Simulation summary

Formula; Symmetry; System; Functional; Remark; Result
Al(CH3CH(CH2)CH3)3* + CuCl* → Al(CH3CH(CH2)CH3)3Cl* + Cu* on the Al-terminated θ-CuAl2(001) surface; -; -; harmonic transition-state theory on RPBE//rev-vdW-DF2; "the surface itself rearranges; only an estimate, as no saddle converged; further bonds break past the saddle"; log10(k_rev/s⁻¹) at 300 °C, per site at unit coverages -1.8
Al; Fm-3m; hop of a single V impurity into an adjacent Al vacancy, 2.83 Å jump with fractional vector 0, 0.5, 0.5; PBEsol + a wind-force scattering model; "the same calculation in r2SCAN missed its lab check; not relaxed in its magnetic state"; electron-wind parameter K = ρZ_wind for I ∥ jump vector, counted negative when the wind drives the atom along the electron flow -1093 μΩ·cm
amorphous SiOCN (hydrogen content 11 at.%, cell composition Si40O40N18C10H14); -; one N2 molecule, at one cell's lowest site, centred 2.8 Å from the nearest atom of the undisturbed glass, closest contact N to H 2.56 Å, at rest; r2SCAN+rVV10; "the glass is a bond-switching model; for the intact gas, which may also react with the glass"; "net AIM charge on the molecule -0.01 e; internuclear distance of the molecule's bond 1.112 Å; max. atomic displ. (host atoms) 0.07 Å; energy cost of deforming the glass 0.00 eV"
SiI3OC(CH3)(CHC(CH3)(O))* → acac* + SiI3* on the Si-terminated IrSi(011) surface (b < a < c); -; acac: acetylacetonate; harmonic transition-state theory on r2SCAN+rVV10//rev-vdW-DF2; "the same calculation in rev-vdW-DF2 missed its lab check on barriers; only an estimate, as no saddle converged; further bonds break past the saddle"; "log10(k_rev/s⁻¹) at 300 °C, per site at unit coverages -6.6; log10 of the probability of reaction per surface impingement from the gas at 300 °C 0.0"
an SnS-type monolayer of SnTe; -; at +4% biaxial strain, relaxed from a polar start; HSE06 on r2SCAN+rVV10 geometries; not checked against measurements; "valence band maximum relative to the vacuum above (at 0.76 of the way from Γ to X) -4.865 eV; conduction band minimum relative to the vacuum above (at 0.80 of the way from Γ to X) -3.441 eV"
an O vacancy near the interface of amorphous SiO2 on amorphous InGaZnO4; -; 1.2 Å into the amorphous InGaZnO4 from interface 2, total charge +2, reaction: H in the O vacancy + H on a nearby anion → the vacancy + H2; r2SCAN meta-GGA; "one path at one site in one model; the bonds that change differ from those named; may include a change elsewhere in the stack; the reactants have a lower arrangement; not checked against measurements"; "forward barrier height 0.76 eV; energy difference between final and initial states, E_f − E_i -0.09 eV"
SiCl4 on clean Re(0001); -; coverage 0.95 per nm², reacted: split into SiCl3 (on Re) and Cl (on Re), 1 Si-Cl bond opened; vdW-DF2; "the same calculation in r2SCAN+rVV10 missed its lab check; other products may be lower"; reactive adsorption energy from the gas (negative if exothermic) -1.71 eV
O-covered Pt(111) at a coverage of 30.0 O atoms/nm², starting from the clean surface; -; removal of one surface atom as Pt(g), 0.80 nm² cell; rev-vdW-DF2//r2SCAN+rVV10; "not checked against measurements; a rebuilt layer, which a real surface needn't reach; an upper bound; its electronic state is in doubt; r2SCAN+rVV10's magnetism here may be an artefact"; removal energy at the easiest site found, with any ligands taken from the surface 8.25 eV
amorphous phase of TiO2; -; one He atom, at one cell's lowest site, centred 2.35 Å from the nearest atom of the undisturbed glass, closest contact He to O 2.41 Å; PBE0-D3(BJ) on r2SCAN+rVV10 geometries; "not checked against measurements; a learned potential made the glass"; solution energy (relative to the free gas, negative if bound) 0.14 eV
atomic Cl adsorbed on N-terminated ε-TaN(10-11); -; -; rev-vdW-DF2; this method missed its lab check on binding energies; "Gibbs free energy change on adsorption (harmonic) at 200 °C and 10 Pa -3.77 eV; Gibbs free energy change on adsorption (harmonic) at 300 °C and 10 Pa -3.57 eV; Gibbs free energy change on adsorption (harmonic) at 400 °C and 10 Pa -3.37 eV"
amorphous phase of InGaZnO4 (270 K/ps quench); -; O atom (bonded to 1 In and 2 Ga at 1.82 to 2.31 Å), defect-free, quenched sample 5; HSE06 on r2SCAN geometries; "such values missed their lab check; a learned potential made the glass"; ¹⁷O quadrupole coupling C_Q (eQV_zz/h) -4.24 MHz
gas-phase dissociative ionization e⁻ + GaH3(NMe3) → GaH3 + NMe3⁺ + 2 e⁻; -; -; PBE0-D3(BJ)//ωB97X-D3(BJ); not checked against measurements; E_th (thermochemical, 0 K) 8.61 eV
CCHCH2CCCHCHC* → CCHCHCCCH2CC* + H* on Ir(211); -; -; harmonic transition-state theory on RPBE//rev-vdW-DF2; -; "log10 of the rate constant of the forward reaction in s⁻¹ at 200 °C 11.4; log10 of the rate constant of the forward reaction in s⁻¹ at 300 °C 11.9; log10 of the rate constant of the forward reaction in s⁻¹ at 400 °C 12.3; log10(k_rev/s⁻¹) at 300 °C, per site at unit coverages 5.2"
amorphous In-Ga-Zn-O (In:Ga:Zn = 3:1:2); -; Ga atom (bonded to 4 O at 1.85 to 1.91 Å), defect-free, quenched sample 3; LAK on r2SCAN geometries; "such values missed their lab check; a learned potential made the glass; the sign means little, as η is near 1"; NQCC C_Q for Ga-71 12.6 MHz
rhombohedral AlLaO3; -; Pt_i defect; HSE06 hybrid DFT; "a lower state may be missing; a further charge may be stable; this method missed its lab check"; "most positive thermodynamically stable charge state 2 e; lowest value of q among the stable charge states 0.00 e"
the gas-phase reaction Sr(OiPr)2 → Sr(OH)(OiPr) + propene; -; -; transition-state theory on ωB97M-V//PBE0-D3(BJ); not checked against measurements; "log10 k_uni (s⁻¹) in the high-pressure limit at 200 °C -15.2; log10 k_uni (s⁻¹) in the high-pressure limit at 300 °C -10.2; log10 k_uni (s⁻¹) in the high-pressure limit at 400 °C -6.7"